First-principles data

Task: estimate the HSEsol result for GeC (P-6m2) (-1% biaxial strain in the (0001) plane).
Answer: theoretical smallest direct gap 2.563 eV

Q: What does PBE0+SOC give for ordered Cd0.8Zn0.2Se0.4Te0.6 (#160)?
A: The theoretical smallest direct gap is 1.418 eV.

Q: What does HSE06 give for ordered In0.25Al0.75As (#25) (lattice parameters set to InAl3P4 values)?
A: The theoretical smallest direct gap is 1.835 eV.

Q: What does rVV10 give for AsSeCl (#156)?
A: The theoretical smallest direct gap is 1.004 eV.